When the tetragonal ZrO₂(001)/cubic Ge(100) interface is calculated with r²SCAN+rVV10, the work of separation is 0.81 J/m², the shortest distance across is 1.93 Å and the interface dipole is -0.10 eV. When the trigonal NiTe₂(0001)/TiO₂(101) (I4₁/amd) interface is calculated with r²SCAN+rVV10 (remark: this method failed a lab check: work of separation), the work of separation is 0.32 J/m². We ran r²SCAN+rVV10 on the rhombohedral LaSb₅O₁₂(101̄4)/half-Heusler NbFeSb(110) interface and found that its work of separation is 2.45 J/m², its shortest distance across is 1.89 Å and its interface dipole is 0.16 eV. We ran r²SCAN+rVV10 on the cubic GaP(110)/orthorhombic Sb₂S₃(100) interface and found that its work of separation is 0.35 J/m², its shortest distance across is 2.47 Å and its interface dipole is 0.73 eV. We ran r²SCAN+rVV10 on the hexagonal Co(0001)/tetragonal Cr₅B₃(101) interface and found that its work of separation is 5.49 J/m², its shortest distance across is 2.01 Å and its contact potential is 0.35 eV. We ran r²SCAN+rVV10 on the hexagonal Sc₅Si₃(101̄0)/hexagonal Si₃N₄(101̄0) interface (remark: this method failed a lab check: work of separation) and found that its work of separation is 3.85 J/m². We ran r²SCAN+rVV10 on the TiSi₂(111) (Fddd)/cubic MnSe(100) interface (remark: this method failed a lab check: work of separation) and found that its work of separation is 0.62 J/m². We ran r²SCAN+rVV10 on the rhombohedral ZnPdF₆(011̄2)/antifluorite Li₂O(111) interface and found that its work of separation is 0.86 J/m², its shortest distance across is 1.93 Å and its interface dipole is 3.76 eV. When the cubic GaP(100)/cubic SrN₂O₆(100) interface is calculated with r²SCAN+rVV10, the work of separation is 0.32 J/m², the shortest distance across is 2.24 Å and the interface dipole is -0.18 eV. When the cubic ZrN(100)/tetragonal TaO₂(110) interface is calculated with r²SCAN+rVV10, the work of separation is 1.77 J/m² and the shortest distance across is 2.10 Å. When the monoclinic Pt₅Se₄(001)/tetragonal MgF₂(110) interface is calculated with r²SCAN+rVV10 (remark: this method failed a lab check: work of separation), the work of separation is 0.36 J/m². We ran r²SCAN+rVV10 on the Co(0001)/rock salt-type MgO(110) interface (remark: this method failed a lab check: a work of adhesion's change between two substrates) and found that its work of separation is 1.86 J/m², its work of adhesion (at most twice the metal's surface energy) is 1.86 J/m² and its contact angle is 106 degrees. We ran r²SCAN+rVV10 on Cmc21 Y3GaO6(110) on C2/c Ta2O5(100) and found that its work of separation is 1.15 J/m², its shortest distance across is 2.00 Å and its interface dipole is -1.40 eV. We ran r²SCAN+rVV10 on the orthorhombic AuSn₄(010)/β-Mo₂N(001) interface and found that its work of separation is 1.91 J/m², its shortest distance across is 2.46 Å and its contact potential is 0.70 eV. When Pm-3m LaZn(110) on Fm-3m HfN(100) is calculated with r²SCAN+rVV10, the work of separation is 2.07 J/m², the shortest distance across is 2.23 Å and the contact potential is 0.96 eV. We ran r²SCAN+rVV10 on Ir(111) on ZrO2(001) (tetragonal zirconia structure) (remark: this method failed a lab check: a work of adhesion's change between two substrates) and found that its work of separation is 1.35 J/m², its work of adhesion (at most twice the metal's surface energy) is 1.35 J/m² and its contact angle is 122 degrees.